Simulation summary

MACE-MPA-0 (machine-learned potential) gives BaSr2Te2S (No. 15) a transverse speed of sound in a polycrystal of 2.224 km/s and an elastic Debye temperature of 220.8 K.
MACE-MPA-0 (machine-learned potential) gives Hf2ZrTiIr8Zn4 (No. 44) a transverse speed of sound in a polycrystal of 1.582 km/s and an elastic Debye temperature of 214.4 K.
GGA-PBEsol predicts that ZrMnGe2 (No. 129) has a transverse speed of sound in a polycrystal of 3.373 km/s and an elastic Debye temperature of 440.9 K.
r²SCAN gives Fe4SiGe3 (No. 229) a transverse speed of sound in a polycrystal of 2.772 km/s and an elastic Debye temperature of 414.4 K.
GGA-PBEsol gives Pb2Cd2S3Te (Cm) a transverse speed of sound in a polycrystal of 1.601 km/s and an elastic Debye temperature of 183.9 K.
GGA-PBEsol predicts that TaMn5Al4 (No. 123) has a transverse speed of sound in a polycrystal of 3.191 km/s and an elastic Debye temperature of 455.2 K.
PET-MAD-S 1.6 (machine-learned potential) gives Mg8RhAu3 (No. 12) a transverse speed of sound in a polycrystal of 1.969 km/s and an elastic Debye temperature of 251.0 K.
GGA-PBEsol gives Rb2ZnGe (Cmcm) a transverse speed of sound in a polycrystal of 1.371 km/s and an elastic Debye temperature of 141.5 K.
r²SCAN predicts that Fe5Al4Si (No. 123) (remark: doubtful: it relaxed to a cell whose proportions differ from the given one's by over 8%) has a transverse speed of sound in a polycrystal of 4.097 km/s and an elastic Debye temperature of 586.5 K.
GGA-PBEsol gives Li4ScIn3Te8 (No. 12) a transverse speed of sound in a polycrystal of 1.669 km/s and an elastic Debye temperature of 188.0 K.
GGA-PBEsol predicts that Mn2Co4Ga2C (I4/mmm) has a transverse speed of sound in a polycrystal of 3.379 km/s and an elastic Debye temperature of 509.8 K.
MACE-MPA-0 (machine-learned potential) gives Fe6Ni8AlGa (No. 65) a transverse speed of sound in a polycrystal of 3.173 km/s and an elastic Debye temperature of 465.0 K.
GGA-PBEsol gives RbNaCuAs (No. 40) a transverse speed of sound in a polycrystal of 1.178 km/s and an elastic Debye temperature of 133.9 K.
PET-OMat-S (machine-learned potential) gives Ga6AlBN4As4 (No. 1) a transverse speed of sound in a polycrystal of 3.143 km/s and an elastic Debye temperature of 412.0 K.
PET-OMat-S (machine-learned potential) gives Cd2Zn4S2Te3Se (No. 5) a transverse speed of sound in a polycrystal of 1.931 km/s and an elastic Debye temperature of 221.9 K.
PET-OMat-S (machine-learned potential) gives Rh3Ni2Pt2 (No. 63) a transverse speed of sound in a polycrystal of 2.643 km/s and an elastic Debye temperature of 367.7 K.
PET-MAD-S 1.6 (machine-learned potential) predicts that ScTi7As8 (Cm) has a transverse speed of sound in a polycrystal of 3.568 km/s and an elastic Debye temperature of 451.0 K.
MACE-MPA-0 (machine-learned potential) predicts that Lu2SnGeO7 (Imma) has a transverse speed of sound in a polycrystal of 3.592 km/s and an elastic Debye temperature of 523.3 K.
PET-OMat-S (machine-learned potential) predicts that Fe4Co4Si3Ge (Pm) has a transverse speed of sound in a polycrystal of 3.032 km/s and an elastic Debye temperature of 452.7 K.
HISS gives LaYSc2Zn2In2 (No. 115) a transverse speed of sound in a polycrystal of 2.397 km/s and an elastic Debye temperature of 275.0 K.
GGA-PBEsol gives CrFe2Ni5 (No. 139) (remark: doubtful) a transverse speed of sound in a polycrystal of 3.538 km/s and an elastic Debye temperature of 531.7 K.
MACE-MPA-0 (machine-learned potential) predicts that PdPtNi2SiGe (No. 11) has a transverse speed of sound in a polycrystal of 2.114 km/s and an elastic Debye temperature of 298.2 K.
PET-MAD-S 1.6 (machine-learned potential) gives Hf3ZrGaSi (No. 5) a transverse speed of sound in a polycrystal of 2.657 km/s and an elastic Debye temperature of 326.5 K.
GGA-PBEsol gives VFe4Pt5 (No. 123) a transverse speed of sound in a polycrystal of 2.762 km/s and an elastic Debye temperature of 385.3 K.